[LDA on r2SCAN+rVV10 geometries] wurtzite AlN with Mg on an Al site paired with a vacant N site at the 180° domain wall on (11-20), armchair inversion domain boundary, charge state +2, defect pair at (0.333, 0.667, 0) and (-0.333, 0.333, 0) in the nonpolar parent cell, wall area 107 Å² per pair, wall kept planar during motion (remark: not checked against measurements): clean-wall barrier for an equal wall area = 1.946 eV
[r2SCAN+rVV10] Y in place of Zn at the 180° domain wall on (21-30) in wurtzite ZnO, an IDB* with a kink every 2½ cells, whose step moves those kinks, charge +1, one defect per 89 Å² of wall (remark: not checked against measurements): clean-wall barrier for an equal wall area = 0.491 eV
[r2SCAN+rVV10] a proton bound to O at the head-to-tail 90° domain wall on (011) in polar orthorhombic (Pca21) Hf0.5Zr0.5O2, a twin that exchanges b and c, by the operation (a,c,b), cations ordered in planes that alternate along a, charge +1, defect at (0.25, 0.75, 0.75) of the non-polar parent's cell, 3-fold O site, one defect per 75 Å² of wall, wall moving with oxygen staying in its cation tetrahedron (remark: not checked against measurements): clean-wall barrier for an equal wall area = 0.067 eV
[LDA on r2SCAN+rVV10 geometries] substitutional In on the Zn site at the 180° domain wall lying in the (21-30) plane of wurtzite ZnO, IDB* wall with one kink per 2.5 unit cells, moving by kink propagation, q = +1, wall area per defect 89 Å² (remark: not checked against measurements): clean-wall barrier for an equal wall area = 0.524 eV
[r2SCAN+rVV10] 180° domain wall on (010) in ferroelectric orthorhombic Pca2_1 Hf0.5Zr0.5O2 with Cr substituted for Hf at the wall, cations ordered in alternating (001) layers, Pbca-type wall reversing the tetragonal pattern but keeping polar-layer registry, q = -1 defect on the (0, 0, 0) site of the paraelectric parent cell, one per 53 Å² of wall, switching path with O going through the cation plane (remark: not checked against measurements): clean-wall barrier for an equal wall area = 0.743 eV
[HSE06 on r2SCAN+rVV10 geometries] Fe in place of Hf at the 180° domain wall on (010) in polar orthorhombic (Pca21) Hf0.5Zr0.5O2, with the tetragonal pattern reversed and the polar layers in register, which is locally Pbca, cations ordered in planes that alternate along c, charge -1, defect at (0, 0, 0) of the non-polar parent's cell, one defect per 53 Å² of wall, wall moving with oxygen crossing the cation plane (remark: not checked against measurements): clean-wall barrier for an equal wall area = 0.849 eV
[r2SCAN on r2SCAN+rVV10 geometries] substitutional F on the O site at the 180° domain wall lying in the (21-30) plane of wurtzite ZnO, IDB* wall with one kink per 2.5 unit cells, moving by kink propagation, q = +1, wall area per defect 89 Å² (remark: not checked against measurements): clean-wall barrier for an equal wall area = 0.486 eV